Calculated properties

* CsCaClBr2 (space group Cmcm, orthorhombic): LDA electron effective mass 0.64 m0
* CsIrS2 (space group P63/mmc, hexagonal): r2SCAN electron effective mass 0.42 m0
* CsRb2CdF5 (space group Immm, orthorhombic): r2SCAN electron effective mass 0.50 m0
* CuAlF4 (space group P-43m, cubic), at 2 GPa: mBJ electron effective mass 0.65 m0
* C18H14N2O2Te2 (space group P21/c, monoclinic): optB88-vdW electron effective mass 4.16 m0
* BaAu2HfSe4 (space group I222, orthorhombic): LDA electron effective mass 0.59 m0
* Mg2Pb2S3Se (space group Cmm2): PBEsol electron effective mass 0.46 m0
* Mg2Cd3S5 (space group I-4m2): rSCAN electron effective mass 0.22 m0
* C16Cl8N2 (space group P-1, triclinic): r²SCAN+D3(BJ) electron effective mass 3.72 m0
* Hf2ZrSiS8 (space group P-42m): PBEsol electron effective mass 0.27 m0
* GeHfO3 (space group Pm-3m, cubic): r2SCAN electron effective mass 0.30 m0
* MgSc2S4 (space group R-3m, rhombohedral): rev-vdW-DF2 electron effective mass 1.42 m0
* PbHgSe2 (space group I-42d, tetragonal): PBEsol electron effective mass 0.43 m0
* CsMnBr3 (space group P63/mmc, hexagonal): PBEsol (remark: not the ground state) electron effective mass 1.34 m0
* PbZrO3 (space group P4mm, tetragonal), on the lattice of PbSnO3: PBEsol electron effective mass 0.31 m0
* rhombohedral AlF3: mBJ electron effective mass 0.63 m0